Within TASK, extra H atom at an interstitial site near the amorphous Al2O3/amorphous SiO2 interface (0.7 Å into the amorphous SiO2 from interface 1, bonded to 1 O at charge +1, bonded to 2 Al at charge -1) (remark: one site in one model; shallow levels aren't counted; its depth differs with its charge) is found to have a stable charge with the Fermi level at the VBM of amorphous Al2O3 of 1 e and a stable charge with the Fermi level at the CBM of amorphous Al2O3 of -1 e.
Within r²SCAN, w-AlN with 4.17% P on the anion sublattice (stress-free, Al48P2N46 cell, uniform polarization reversal through the layered hexagonal structure) (remark: not checked against measurements) is found to have a switching barrier of 300.7 meV per formula unit, an energy of the reversed state relative to the start, with the dopants left in place of 0.0 meV per formula unit and a spontaneous polarization (half the charge switched along c) of 130.5 μC/cm².
Silicon-site vanadium paired with silicon-site magnesium in 4H-SiC (4H polytype, charge -1, on the Si site with 4 C at 1.88 to 1.89 Å and the Si site with 4 C at 1.89 to 1.90 Å, atom: C with 1 V at 1.82 Å, 2 Si at 1.86 Å and 1 Mg at 2.14 Å, 1.8 Å from the defect) was studied in r²SCAN, where its Bader charge of C (ground state) equals -2.15 e and its change in the Bader charge of C (from the perfect crystal) equals 0.58 e.
Within DD-RSH-CAM, an arsenic interstitial defect (As_i) in zinc blende GaP (remark: a lower state may be missing; the guest may have taken a host atom's site; this method missed its lab check on levels) is found to have an emission width at 300 K (hole capture at charge -1) of 0.28 eV.
SiH3CH3 on the Si-terminated (112) surface of tetragonal MoSi2 bearing 2.4 (CH3)3CN species per nm² (1.65 nm² cell) was studied in rev-vdW-DF2, where its C-H bond length within the adsorbate equals 1.10 Å, its C-Si bond length within the adsorbate equals 1.88 Å and its longest Si-H bond length within the adsorbate equals 1.50 Å.
Within ωB97M-V//r2SCAN+rVV10, the reaction Sn* + 4 F* + Htfac(g) → Sn vacancy + SnF3(tfac)(g) + HF(g) (tfac = trifluoroacetylacetonate) at a top Sn atom (originally bonded to 6 F) on SnF4(001) (1.65 nm² cell) (remark: r2SCAN+rVV10 missed its lab check on which materials etch) is found to have an overall reaction energy per atom removed of 3.95 eV.
diffusion of O on interstitial sites along the (011) twin boundary in TiSi2 of C54 type (with a the shortest axis and c the longest) was studied in GGA-PBEsol (remark: not checked against measurements), where its segregation energy from the same defect in bulk TiSi2 (negative if bound) equals -0.72 eV.
the aqueous cleavage of the Ge-O bond of GeH3-OH by OH⁻ (3 further explicit waters, etchant at 1 mol/L, associative path) was studied in B3LYP-D4/C-PCM (remark: this method missed its lab check), where its Gibbs energy rise at 25 °C (between the two points that set ωB97M-V's barrier) equals 40.8 kJ/mol.